Calculated properties

We ran transition-state theory on HSE06-D3(BJ)//r²SCAN+rVV10 on the reaction O-H* + SbI3 → O-SbI2* + HI (first ligand exchange) on α-cristobalite SiO2(101) with 4.9 single silanols per nm² (1.63 nm² cell) (remark: r2SCAN+rVV10 missed its lab check on barriers; a higher saddle may lie on the way; the products lie above the transition state) and found that its log10 of the rate constant in s⁻¹ from the adsorbed state at 400 °C is 5.5.